DFT results

Mo5As4 (No. 87) by r2SCAN → shear modulus 90 GPa, Young's modulus 229 GPa
Ca2Ni3 (No. 166) by r2SCAN → shear modulus 21 GPa, Young's modulus 54 GPa
Ag2SnTeSe2 (No. 36) by r2SCAN+rVV10 → shear modulus 11 GPa, Young's modulus 30 GPa
Fe3Co4Si (Im-3m) by r2SCAN → shear modulus 120 GPa, Young's modulus 302 GPa
RhZr2Te6 (No. 12) by r2SCAN → shear modulus 9 GPa, Young's modulus 24 GPa
RbLa4Sb3S2 (No. 160) by r2SCAN+rVV10 → shear modulus 22 GPa, Young's modulus 56 GPa
Nb2BC (Cmcm) by PBEsol → shear modulus 176 GPa, Young's modulus 436 GPa
BaNi2P4 (No. 66) by r2SCAN → shear modulus 60 GPa, Young's modulus 150 GPa